Simulation summary

crystal; symmetry; case; method; result
tetragonal AgZn2BO4; I-42m; neutral oxygen vacancy; HSE06 hybrid DFT; change in net magnetic moment per vacancy 0.00 μ_B
monoclinic Zr2CuSi2(112) surface; C2/m; -; r2SCAN+rVV10; γ_surf 2.1 J/m2
orthorhombic lead(II) sulfite; Pnma; -; r2SCAN meta-GGA; magnetic moment 0.0 μB per atom
IrMoSb4C6O6F26; P1; -; r2SCAN+rVV10; incompressibility 15 GPa
Sc2PTe; R-3m; (10-17) surface; r2SCAN+rVV10; work function Φ 3.9 eV
CaBe2P2; P-3m1; (10-11) surface; r2SCAN meta-GGA; γ_surf 0.5 J/m2
tetragonal La3Ir2B2N3(112) surface; I4/mmm; -; DFT (PBEsol); work function Φ 3.0 eV
wolframite-type scandium tantalate; -; -; HSE06 hybrid DFT; "computed direct gap Eg^dir 5.83 eV; D_calc 6.91 g/cm³; ΔE vs. competing phases -68 meV atom⁻¹"
orthorhombic BaSr2RhO5; Immm; -; r2SCAN meta-GGA; magnetic moment 0.0 μB per atom
cubic ErCu3Ni4O12; Im-3; -; r2SCAN meta-GGA; mean atomic volume 9 Å3/atom
tetragonal Hg2GeTe4; I-4; neutral tellurium vacancy, under tellurium-rich conditions; r2SCAN meta-GGA; formation enthalpy 1.1 eV
monoclinic Sn5Te6; C2/m; -; r2SCAN meta-GGA; incompressibility 34 GPa